Simulation summary

SiH2I2 adsorbed on Si-terminated IrSi(011) (axes b < a < c) precovered with 2.5 CH2CHCH2 per nm², 1.57 nm² cell by rev-vdW-DF2 (remark: it may split as it lands) -> I-Si bond length within the adsorbate 2.46 Å, Si-H bond length within the adsorbate 1.49 Å